Computed values

the reaction RhCl3* → RhCl2* + Cl* on Rh(111) precovered with 9.9 Si per nm², 1.01 nm² cell
functional: rev-vdW-DF2
rhodium-chlorine distance in the activated complex (bond being broken): 3.46 Å
TS imaginary mode frequency with a frozen slab (absolute value): 87 cm-1
transition-state net Bader charge of the adsorbate: -2.61 e
zero-point energy correction to the forward activation energy: -0.01 eV